Calculations on a loss peak (mostly the O-H stretch of hydrogen-bonded OH bonded to Ge; the higher in wavenumber of 2 such) in the infrared difference spectrum (after less before, reacting groups only, field normal to the surface, 20 cm-1 line width) of the step Ge-O-H* + HfCl4 → Ge-O-HfCl3* + HCl (earlier: GeCl4 binds at O-H and loses Cl as HCl, then H2O replaces the grafted group's Cl with OH, releasing HCl (three times)) on α-cristobalite SiO2(101) slab bearing 4.9 single silanols (≡Si-OH) per square nanometer of surface (cell area 1.6 nm²) with r²SCAN+rVV10 (remark: such values missed their lab check in r2SCAN+rVV10; the product may have lower forms) yield a harmonic wavenumber of 3520 cm-1.